Computed values

Task: estimate the DFT (PBEsol) result for tetragonal ScTiGe (space group P4/nmm).
Answer: formation energy from the elements -0.77 eV/atom

Task: estimate the r2SCAN meta-GGA result for AgAuIn4 (space group P-3m1) (2 + 2 superlattice).
Answer: volume per atom 23.1 Å^3/atom

Task: estimate the PET-OMat-S (machine-learned potential) result for tetragonal Au₂ZnGeTe₄ (space group I-4).
Answer: bulk modulus B0 44 GPa

Q: What does r2SCAN meta-GGA give for tetragonal AgGaSeS (space group P-4m2) (2/2 superlattice)?
A: The elastic constant C44 is 22.81 GPa, the Poisson's ratio from the Hill-averaged bulk and shear moduli is 0.358, the aggregate compressional wave velocity VP is 4.160 km s⁻¹, the isotropic aggregate VS is 1.957 km s⁻¹ and the ΘD (elastic) is 230.3 K.

Task: estimate the MS-B86bl result for a sheet of BSe (two layers, turned 180°, Se over Se).
Answer: ionisation energy 5.59 eV

Q: What does PBEsol+D3(BJ) give for orthorhombic ordered Ba₀.₅Ca₀.₅Ag₂ (space group Pmmm) (1/1 superlattice) (remark: doubtful: it relaxed to a cell whose proportions differ from the given one's by over 8%)?
A: The volume per atom is 23.3 Å^3/atom.

Task: estimate the mBEEF result for trigonal InSnBi (space group P3m1).
Answer: calculated band gap Eg 0.00 eV

Task: estimate the r2SCAN meta-GGA result for triclinic CoIr₂PdSi₂Ge₂ (space group P1) (2/2 superlattice).
Answer: ρ_calc 10.86 g/cc, mean distance to the closest neighbouring atom 2.367 Å, a-axis lattice constant 5.461 Å, lattice parameter b 6.188 Å, cell parameter along the c axis 6.802 Å and average bond length from Ge to its 6 closest atoms 2.540 Å

Task: estimate the r2SCAN meta-GGA result for orthorhombic BaEuZn₄Si₃Ge (space group Amm2) (1/1 superlattice).
Answer: total magnetic moment per atom 0.69 μB per atom

Q: What does PET-MAD-S 1.6 (machine-learned potential) give for tetragonal Ti₄ZnRh (space group P4/mmm) (1/1 superlattice)?
A: The formation energy from the elements is -0.44 eV/atom.

Task: estimate the BEEF-vdW result for monoclinic In₄HgSeTe₂ (space group P2/m).
Answer: D(E) averaged from about 0.4 eV below to about 0.4 eV above EF 0.386 states/eV per atom

Task: estimate the HSE06 hybrid DFT result for MoPt2-type VPt2 (space group Immm).
Answer: calculated band gap Eg 0.00 eV

Task: estimate the WC result for rhombohedral NbB₂ (space group R-3m).
Answer: D(E) averaged from about 0.4 eV below to about 0.4 eV above EF 0.151 states/eV per atom

Q: What does HSE06 hybrid DFT give for monoclinic Co₂Ni₂In₂BiSb (space group Pm) (1/1 superlattice) (remark: doubtful: it includes the strain energy of another functional's geometry)?
A: The formation energy from the elements is 0.12 eV/atom.

Q: What does r2SCAN meta-GGA give for cubic TmPtSb (space group F-43m)?
A: The D(E) averaged from about 0.4 eV below to about 0.4 eV above EF is 1.654 states/eV per atom, the DOS spin polarization near EF is -84.49 % and the highest spin moment of any atom is 1.667 Bohr magnetons.

Q: What does HSE06 hybrid DFT give for monoclinic Zn₂Cd₂S₂SeTe (space group C2) (1/1 superlattice)?
A: The formation energy from the elements is -0.74 eV/atom.